| crystal | symmetry | system | theory | remark | result |
|---|---|---|---|---|---|
| orthorhombic Ta7Mo | Pmmm | - | HSE12s | - | density of states N(E) averaged over approximately EF ± 0.4 eV 0.964 states/eV per atom |
| tetragonal YAu2Si2 | I4/mmm | antimony incorporated on the silicon sublattice, site fraction 1/10 | HSE06 | - | density of states N(E) averaged over approximately EF ± 0.4 eV 0.180 states/eV per atom |
| Mg13Ag2 | P-1 | - | mBEEF | - | density of states N(E) averaged over approximately EF ± 0.4 eV 0.334 states/eV per atom |
| orthorhombic LaCo3Rh2 | Cmmm | - | PBEsol | - | density of states N(E) averaged over approximately EF ± 0.4 eV 1.553 states/eV per atom; spin polarisation in the vicinity of the Fermi level -45.53 %; largest on-site spin moment 1.577 μ_B |
| rhombohedral Ag2Cr3TaS8 | R-3m | - | mBEEF | - | density of states N(E) averaged over approximately EF ± 0.4 eV 0.099 states/eV per atom; spin polarisation in the vicinity of the Fermi level 12.31 %; largest on-site spin moment 3.045 μ_B |
| tetragonal Sn2Ge3 | I41 | - | TPSS | - | density of states N(E) averaged over approximately EF ± 0.4 eV 0.058 states/eV per atom |
| IrRhIn2 | Fm-3m | - | PBEsol | - | density of states N(E) averaged over approximately EF ± 0.4 eV 0.509 states/eV per atom |
| tetragonal TiCo8 | I4/mmm | neutral missing cobalt atom (next to 10 Co and 2 Ti), cell size N_atoms = 27 | r2SCAN+rVV10 | doubtful | density of states N(E) averaged over approximately EF ± 0.4 eV 0.731 states/eV per atom; spin polarisation in the vicinity of the Fermi level -62.95 %; total magnetization of the cell 35.63 μ_B; largest on-site spin moment 1.834 μ_B |